Task: estimate the r²SCAN result for the (10-11) surface plane of La16Al13 [P-62m] (terminated by La2Al (out of La3Al2) over Al).
Answer: work function 3.07 eV

Q: What does r²SCAN give for the (121) surface plane of Ti4CN3 [P2/c] (terminated by Ti4CN3 over Ti4CN3)?
A: The work function is 3.02 eV.

Q: What does r²SCAN give for the (11-21) surface plane of LuCuIn [P-62m] (terminated by CuIn over Lu)?
A: The work function is 4.21 eV.

Q: What does r2SCAN+rVV10 give for the (2-1-16) surface plane of Ti2Te3 [R-3] (terminated by 3 Te over Ti)?
A: The work function is 4.56 eV.

Q: What does r²SCAN give for the (11-21) surface of ScRhAs [P-62m] (ending in RhAs over Sc)?
A: The work function is 4.05 eV.

Task: estimate the r²SCAN result for the (001) surface of CuTa2O6 [P42/mnm] (ending in half a plane of CuO2 over TaO2).
Answer: work function 6.94 eV

Q: What does r²SCAN give for the (100) surface of Zr3Au2Al [Fd-3m] (ending in Zr over 2 Au)?
A: The work function is 4.05 eV.

Q: What does r²SCAN give for the (0001) surface of Ce12Re5C15 [P-62m] (ending in Ce6Re3C9 over Ce6Re2C6)?
A: The work function is 2.98 eV.

Task: estimate the r²SCAN result for the (112) surface of Ba5In2Bi [I4/mcm] (ending in Ba over 2 Ba).
Answer: work function 2.27 eV

Task: estimate the r²SCAN result for the (100) surface plane of G-phase Ti6Co16Si7 (terminated by 4 Co over 4 Co and Ti).
Answer: work function 4.48 eV

Q: What does r²SCAN give for the (10-10) surface plane of Zr3NiRhPdAl3 [P-6] (terminated by half a plane of Al over Pd)?
A: The work function is 4.31 eV.

Q: What does r²SCAN give for the (101) surface of La2PdGa10 [I4/mmm] (ending in half a plane of La over Ga)?
A: The work function is 3.57 eV.

Q: What does r²SCAN give for the (001) surface of ZrTiBi [I4/mmm] (ending in Zr over Bi)?
A: The work function is 3.18 eV.

Q: What does r²SCAN give for the (100) surface plane of Ca6Ag16N [Im-3m] (terminated by 4 Ag over Ca2Ag4)?
A: The work function is 3.59 eV.

Task: estimate the r2SCAN+rVV10 result for the (001) surface plane of SrZnBi2 [I4/mmm] (terminated by half a plane of Bi over Sr).
Answer: work function 4.48 eV

Q: What does r²SCAN give for the (101) surface plane of ThCr2Si2-type BaRu2As2 [I4/mmm] (terminated by As over Ru)?
A: The work function is 4.18 eV.

Task: estimate the r²SCAN result for the (100) surface plane of Bi2InS4 [Pbam] (terminated by Bi over S, S and In).
Answer: work function 3.50 eV

Task: estimate the r²SCAN result for the (10-10) surface plane of Fe7Al2 [P-3m1] (terminated by half a plane of Fe over Fe2Al).
Answer: work function 4.26 eV

Q: What does r²SCAN give for the (100) surface plane of cubic BiMn7O12 (terminated by BiMn3O4 over 2 O)?
A: The work function is 3.04 eV.

Task: estimate the r²SCAN result for the (100) surface plane of ZrFe2Zn20 [Fd-3m] (terminated by half a plane of Fe2Zn2 over Zn).
Answer: work function 4.24 eV

Q: What does r²SCAN give for the (010) surface plane of HfFeSi2 [Immm] (terminated by HfSi3 (out of HfSi4) over Si)?
A: The work function is 4.50 eV.

Task: estimate the r²SCAN result for the (10-1) surface plane of GdP5 [P21/m] (terminated by 2 P over GdP2).
Answer: work function 4.89 eV

Task: estimate the r²SCAN result for the (20-21) surface of MgCo6P4 [P-6m2] (ending in P over 2 P).
Answer: work function 4.62 eV

Q: What does r²SCAN give for the (110) surface of Co3Pt5 [Cmmm] (ending in half a plane of CoPt over 2 Pt)?
A: The work function is 5.05 eV.